Simulation summary

Formula, Space group, Functional, Remark, Enthalpy of formation [eV per atom], experiment
trigonal Sn₂O, "P3̄m1, No. 164", PBEsol, -, -0.6, -
rhombohedral YGaH₆, "R3̄m, No. 166", r2SCAN, -, 0.0, -
tetragonal SrAlGaGe₂, "I4̄m2, No. 119", PET-MAD-S 1.6 (machine-learned potential), doubtful: it relaxed to a cell whose proportions differ from the given one's by over 8%, -0.4, -
monoclinic Ag₂HgSnS₃Te, "Cm, No. 8", PET-MAD-S 1.6 (machine-learned potential), -, -0.3, -
Ni6SiSb, P4/mmm, PET-OMat-S (machine-learned potential), -, -0.3, -
orthorhombic AgBF₄ (silver fluoroborate), "Cmcm, No. 63", PET-MAD-S 1.6 (machine-learned potential), -, -2.5, -
cubic LiAgO, "F4̄3m, No. 216", HSE06, -, -0.7, -
rhombohedral Ti₃N₂, "R3m, No. 160", PET-MAD-S 1.6 (machine-learned potential), -, -1.6, -
rhombohedral La₂GaCoO₆, "R3̄, No. 148", r2SCAN, -, -2.8, -
trigonal CaScCo₂Pb₂, "P3̄m1, No. 164", PET-OMat-S (machine-learned potential), -, -0.2, -
tetragonal Rh₂ZnSi₂, "P4/mbm, No. 127", LDA, -, -0.5, -
alpha-rubidium azide, -, PET-OMAD-S (machine-learned potential), -, -0.3, formation enthalpy -0.29 kJ/mol
orthorhombic RhPt₂Zn, "Cmmm, No. 65", r2SCAN+SOC, -, -0.3, -
trigonal Ga₇AlN₅As₃, "P3m1, No. 156", SOGGA, -, -0.2, -
tetragonal AgCuHgGeTe₄, "I4̄, No. 82", PBEsol, -, -0.1, -
orthorhombic ordered Hg₀.₅Zn₀.₅Te, "Pmc2₁, No. 26", r2SCAN, -, -0.4, -
orthorhombic Mn₃Fe₂NiAl₆, "Cmmm, No. 65", HSE06, doubtful: it relaxed to a cell whose proportions differ from the given one's by over 8%, -0.2, -
rhombohedral Sr₂Au₃Pb, "R3̄m, No. 166", optB88-vdW, -, -0.5, -
orthorhombic TaMoZnPt, "Pmmm, No. 47", LDA, doubtful: it includes the strain energy of another functional's geometry, -0.3, -
monoclinic BiFeO₃ (bismuth iron oxide), "Pm, No. 6", HSE06, not the ground state, -1.4, -
orthorhombic CuSbTe₂ (copper antimony ditelluride), "Pnma, No. 62", AM05, doubtful: it includes the strain energy of another functional's geometry, 0.0, -
CuGaC4P4, P-43m, r2SCAN+D3(BJ)-ATM, -, 1.1, -
HgZn4Se3Te2, Imm2, r2SCAN, -, -0.6, -
tetragonal Hf₂Mo₂C₃, "I4/mmm, No. 139", r2SCAN+SOC, -, -0.6, -
stannite Cu₂MnGeSe₄, -, SCAN, doubtful: it includes the strain energy of another functional's geometry, -0.4, -
ZrV4W, F-43m, SevenNet-l3i5 (machine-learned potential), -, 0.0, -
monoclinic Mg₂Zn₃HgO₆, "C2, No. 5", PBEsol, -, -1.6, -
monoclinic SnPbS₂, "Pm, No. 6", rev-vdW-DF2, doubtful: it includes the strain energy of another functional's geometry, -0.6, -
orthorhombic Ga₆PNSb₄, "C222, No. 21", MACE-MPA-0 (machine-learned potential), -, -0.1, -
orthorhombic MgAgZn, "Imma, No. 74", WC, -, -0.2, -
hexagonal Ta₂Al, "P6̄2m, No. 189", LDA, -, 0.0, "Ta2Al (P42/mnm): formation enthalpy -34.2 kJ/mol (298 K, Knudsen effusion mass spectrometry)"
monoclinic Ba₂CaMgZn₂Se₆, "C2/m, No. 12", r2SCAN, -, -1.7, -